Computed values

LAK on r2SCAN geometries run on amorphous form of InGaZnO4, Ga atom (bonded to 6 O; 2.54 Å from the defect) at interstitial H (charge -1; as a hydroxyl; nearest metals Ga at 2.4 Å, Ga at 2.5 Å, Ga at 2.7 Å, In at 2.8 Å and Ga at 2.9 Å) (remark: such values missed their lab check; a learned potential made the glass; it may ionize in a larger cell; metals trap two of the electrons, and in HSE06 such forms are almost never as stable as charge +1) finished: quadrupole coupling C_Q of ⁷¹Ga = -18.1 MHz
harmonic transition-state theory on optB88-vdW//rev-vdW-DF2 run on the reaction CH2NH* → CH2* + NH* on Pt(111) (remark: the same calculation in rev-vdW-DF2 missed its lab check on barriers) finished: log10 of the forward rate constant in s⁻¹ (200 °C) = -4.4, log10 of the forward rate constant in s⁻¹ (300 °C) = -1.2, log10 of the forward rate constant in s⁻¹ (400 °C) = 1.1, log10 of the backward rate constant in s⁻¹ (300 °C, per site at unit coverages) = -1.1, log10 of the reaction probability per collision from the gas (300 °C) = -7.2
scalar-relativistic ωB97M-V run on isolated neutral Xe–Hg atom pair, lowest-energy state found, with respect to the isolated atoms (remark: not checked against measurements) finished: interaction energy (0.4 Å apart) = 9122.9 eV, interaction energy (0.45 Å apart) = 6400.4 eV, interaction energy (0.5 Å apart) = 4650.3 eV, interaction energy (0.6 Å apart) = 2613.9 eV, interaction energy (0.7 Å apart) = 1522.3 eV, interaction energy (0.8 Å apart) = 928.0 eV
ωB97X-D3(BJ) run on gaseous WS3, name: tungsten trisulfide finished: Hirshfeld charge on the W atom = 0.53 e, Hirshfeld charge on each S atom = -0.18 e
r2SCAN with HSE06 band edges run on diamond cubic elemental silicon, interstitial Fe (remark: a lower state may be missing; less sure for a partly filled d or f shell) finished: transition level above valence band (+1/0) = 0.41 eV, transition level below conduction band (+1/0) = 0.73 eV [experimental value: Si (Fd-3m): defect level above the valence band 0.38 eV (for Fe, donor, interstitial), defect level below the conduction band 0.78873 eV (single crystal, for Fe, donor, neutral interstitial Fe, 0/+, lowest of three series (Fe+ core in ground level), transmission and photothermal ionization)]
r2SCAN+rVV10 run on amorphous CaMgSi2O6, reaction Mg-O + H2O → Mg-OH + H-O of one molecule with one Mg-O bond, at one 2.02 Å bond picked for a low transition state and for a low product, with the attacked Mg bonded to 5 O, and the leaving O to 1 Si, 1 Mg and 1 Ca at angles of 88° and 118° to the bond (remark: a learned potential made the glass; other bonds change too; includes a lasting rearrangement of the glass) finished: zero-point correction to the energy of the molecule beside the bond before it reacts (relative to the free gas and the empty glass) = 0.08 eV
optB88-vdW//rev-vdW-DF2 run on the reaction CH3CH2CH2CH2* → CH3CH2CH2CH* + H* on Al/Rh-terminated RhAl(110) (remark: not checked against measurements) finished: reaction energy (each species adsorbed separately) = 0.31 eV
LAK ΔSCF on r2SCAN geometries run on TiN(001)/a-HfO2/TiN(001) MIM structure with 5.2 added oxygen atoms per nm², N atom (bonded to 6 Ti at 2.08 to 2.16 Å; 3.0 Å from the defect's centre; 2.2 Å into the electrode from the electrode's outer plane) at an N vacancy (4.3 Å into the electrode from the electrode's outer plane) in a stack (remark: atoms' shifts narrowly missed their lab check; one small model of the interface; the stack has a lower, rebuilt form; includes a wider rearrangement of the stack) finished: core-level N 1s binding energy (from the Fermi level, calibrated to one measured line) = 397.15 eV, core-level N 1s binding-energy shift (relative to the mean line inside the electrode without the defect) = -0.09 eV